DFT results

| crystal | case | method | remark | result |
|---|---|---|---|---|
| bare Ta(110) slab | C atom (in C14H17Ru; bonded to H and 2 C, and to 3 Ta of the surface) of reacted Ru(EtCp)2 (split into C14H17Ru (on Ta) and H (on Ta)), coverage 0.81 per nm² | r2SCAN ΔSCF on r2SCAN+rVV10 geometries | its lab check passed, but had no case like this; other products may be lower | C 1s core-level binding energy relative to E_F (calibrated against one experimental peak) 284.51 eV |
| hydroxylated anatase TiO2(001), with 4.7 terminal OH per nm² | C atom (in C5H9N2, which has no bond to the surface; bonded to H and 2 N) of reacted 1,3-dimethylimidazol-2-ylidene (turned into C5H9N2 (with H from the slab, with no bond to the surface)), coverage 0.78 per nm² | r2SCAN ΔSCF on r2SCAN+rVV10 geometries | the real surface's full reconstruction is left out; other products may be lower | C 1s BE (vs. E_vac of the adsorbate-free surface, one-point calibration to experiment) 293.44 eV |
| bare a-Al2O3 surface | C atom (bonded to H, 2 C and Ru; one of 10 alike) of intact adsorbed RuCp2, coverage 0.90 per nm² | PBEsol ΔSCF on r2SCAN+rVV10 geometries | its lab check passed, but had no case like this; one small patch, and a learned potential made the glass; a bond of the surface opens | C 1s BE (vs. E_vac of the adsorbate-free surface, one-point calibration to experiment) 291.87 eV |
| fluorinated (001) surface of monoclinic HfO2 with a bridging F coverage of 7.6 nm⁻² | C atom (bonded to 3 C and Ru; one of 2 alike) of intact adsorbed Ru(EtCp)2, coverage 0.95 per nm² | r2SCAN ΔSCF on r2SCAN+rVV10 geometries | its lab check passed, but had no case like this; one of several forms of this termination; the surface is metastable, as it has a lower form | C 1s BE (vs. E_vac of the adsorbate-free surface, one-point calibration to experiment) 290.01 eV |
| hydroxylated monoclinic ZrO2(001), with 7.5 bridging OH per nm² | C atom (in C5H7O2; bonded to 3 H and C; one of 2 alike) of reacted acetylacetone (enol) (split into C5H7O2 (on Zr) and H (on O)), coverage 0.93 per nm² | PBEsol ΔSCF on r2SCAN+rVV10 geometries | its lab check passed, but had no case like this; other products may be lower | C 1s BE (vs. E_vac of the adsorbate-free surface, one-point calibration to experiment) 289.76 eV |
| TMS-functionalized α-cristobalite SiO2(101) with 2.4 O-TMS and 2.4 OH per nm² | surface C atom (bonded to 3 H, and to N of the adsorbate; 1.0 Å below the adsorbate-free surface's top heavy atom) beside reacted NH (turned into CH4N (with CH3 from the slab, on Si)), coverage 0.61 per nm² | HSE06 ΔSCF on r2SCAN+rVV10 geometries | its lab check passed, but had no case like this; one of several forms of this termination; other products may be lower | C 1s BE (vs. E_vac of the adsorbate-free surface, one-point calibration to experiment) 290.73 eV |
| hydroxylated (111)-oriented slab of bixbyite In2O3 with 3.4 bridged OH groups per nm² | C atom (in C2H6GaO; bonded to 3 H and C) of the adsorbed product of the step O-GaEt2* + H2O → O-GaEt(OH)* + C2H6 (earlier: GaEt3 binds at O-H and loses Et as C2H6), coverage 0.56 per nm² | r2SCAN ΔSCF on r2SCAN+rVV10 geometries | its lab check passed, but had no case like this; the product may have lower forms | C 1s BE (vs. E_vac of the adsorbate-free surface, one-point calibration to experiment) 289.00 eV |
| bare (0001) face of beta-Si3N4 | C atom (bonded to 2 H, N and C; one of 6 alike) of intact adsorbed Ta(NtBu)(NEt2)3, coverage 0.67 per nm² | HSE06 ΔSCF on r2SCAN+rVV10 geometries | its lab check passed, but had no case like this; the surface is metastable, as it has a lower form | C 1s BE (vs. E_vac of the adsorbate-free surface, one-point calibration to experiment) 291.70 eV |
| 2×1-reconstructed Si(100) slab with both atoms of every dimer singly Cl-terminated | C atom (in CH3; bonded to 3 H, and to Si of the surface) of reacted AlHMe2 (split into CH4AlCl (with Cl from the slab, on Cl) and CH3 (on Si)), coverage 0.85 per nm² | PBEsol ΔSCF on r2SCAN+rVV10 geometries | its lab check passed, but had no case like this; other products may be lower | C 1s BE (vs. E_vac of the adsorbate-free surface, one-point calibration to experiment) 289.00 eV |
| clean AlN(10-10) | C atom (in C2H5; bonded to 2 H and C, and to Al of the surface) of reacted AlEt3 (split into C4H10Al (on Al and N) and C2H5 (on Al)), coverage 1.08 per nm² | PBEsol ΔSCF on r2SCAN+rVV10 geometries | its lab check passed, but had no case like this; other products may be lower | C 1s BE (vs. E_vac of the adsorbate-free surface, one-point calibration to experiment) 288.39 eV |
| hydroxylated w-ZnO(0001) with a bridging OH coverage of 5.6 nm⁻² | C atom (in CH3Zn; bonded to 3 H and Zn) of the adsorbed product of the step O-H* + ZnMe2 → O-ZnMe* + CH4, coverage 0.92 per nm² | PBEsol ΔSCF on r2SCAN+rVV10 geometries | its lab check passed, but had no case like this; the slab has an unscreened polarization field; the slab's own field lowers the top's lines by roughly 0.2 eV against the substrate's; the product may have lower forms | C 1s BE (vs. E_vac of the adsorbate-free surface, one-point calibration to experiment) 287.22 eV |
| 2×1-reconstructed Ge(100) slab with both atoms of every dimer singly H-terminated | C atom (in C2H6Ga; bonded to 3 H and Ga; one of 2 alike) of reacted GaMe3 (split into C2H6Ga (on Ge) and CH3 (on Ge)), coverage 0.78 per nm² | HSE06 ΔSCF on r2SCAN+rVV10 geometries | its lab check passed, but had no case like this; other products may be lower | C 1s BE (vs. E_vac of the adsorbate-free surface, one-point calibration to experiment) 288.60 eV |
| bare W(110) slab | C atom (bonded to 3 H and C; one of 4 alike) of intact adsorbed Hf(NEtMe)4, coverage 0.67 per nm² | PBEsol ΔSCF on r2SCAN+rVV10 geometries | its lab check passed, but had no case like this; the hole is probably overscreened in this small cell; a charge-transfer final state, so the main line may lie higher | C 1s core-level binding energy relative to E_F (calibrated against one experimental peak) 285.34 eV |
| clean, distorted cubic TaN(100) surface | C atom (bonded to O and W; one of 4 alike) of intact adsorbed W(CO)6, coverage 0.65 per nm² | r2SCAN ΔSCF on r2SCAN+rVV10 geometries | its lab check passed, but had no case like this; the thin slab distorts; the surface is metastable, as it has a lower form; a lower magnetic state wasn't used; the slab is probably too thin, so it may be 0.4 eV off | C 1s core-level binding energy relative to E_F (calibrated against one experimental peak) 286.20 eV |
| bare Cu(111) slab | C atom (bonded to 3 H and C; one of 2 alike) of intact adsorbed HNEt2, coverage 1.14 per nm² | r2SCAN ΔSCF on r2SCAN+rVV10 geometries | its lab check passed, but had no case like this; the hole is probably overscreened in this small cell | C 1s core-level binding energy relative to E_F (calibrated against one experimental peak) 284.96 eV |
| 0.25 ML O(hcp)/Ru(0001)-(2×2) | C atom (bonded to H and C, and to 2 Ru of the surface; one of 2 alike) of intact adsorbed C2H2, coverage 0.99 per nm² | RPBE ΔSCF on r2SCAN+rVV10 geometries | - | C 1s core-level binding energy relative to E_F (calibrated against one experimental peak) 283.46 eV |